Calculated properties

Q: What does DFT (r2SCAN) give for the (10-11) surface of Hf5AgSn3 in P63/mcm (remark: perhaps lowered by a distortion)?
A: The E_surf is 1.52 J m⁻².

Q: What does DFT (r2SCAN) give for the (130) surface of LaIr2Ga3 in Cmcm?
A: The E_surf is 1.23 J m⁻².

Q: What does DFT (r2SCAN) give for a (2 1 1) slab of Ti5Si4 in P4_12_12, #92?
A: The E_surf is 2.18 J m⁻².

Task: estimate the r2SCAN+rVV10 result for a (1 0 -1) slab of alpha-zinc metaphosphate.
Answer: E_surf 0.81 J m⁻²